Calculated properties

## rearranged form of bare β-Si3N4(0001), after adsorbing 12.0 Cl per nm², reaction HCl(g) → Cl(surface) + 1/2 H2(g), 1.50 nm² cell
r2SCAN+rVV10 results
remark: not checked against measurements; a rebuilt layer, which a real surface needn't reach; its edge-sharing tetrahedra may be unusually reactive
mean reaction energy (from zero up to this coverage): -0.61 eV

## GaN(0001) surface with 3/4 ML NH$_{2}$ and 1/4 ML NH$_{3}$ atop Ga, after substitution of Br for 1.0 NH$_{2}$ per nm², reaction NH2(surface) + 1/2 Br2(g) → Br(surface) + 1/2 N2(g) + H2(g), 1.05 nm^2 surface supercell
HSE06//r2SCAN+rVV10 results
remark: not checked against measurements; the polar slab has an unscreened field
mean reaction energy (from zero up to this coverage): -0.68 eV

## Cu(100) surface carrying 11.8 adsorbed sulfur atoms per nm², with no termination before adsorption, reaction S(g) → S(surface), 1.01 nm^2 surface supercell
rev-vdW-DF2//r2SCAN+rVV10 results
remark: r2SCAN+rVV10 missed its lab check; a rebuilt layer, which a real surface needn't reach
mean reaction energy (from zero up to this coverage): -4.12 eV

## Ru(10-10) surface carrying 17.4 adsorbed nitrogen atoms per nm², with no termination before adsorption, reaction NH3(g) → N(surface) + 3/2 H2(g), 0.92 nm^2 surface supercell
r2SCAN+rVV10 results
remark: this method missed its lab check; a rebuilt layer, which a real surface needn't reach; r2SCAN+rVV10's magnetism here may be an artefact
mean reaction energy (from zero up to this coverage): 0.81 eV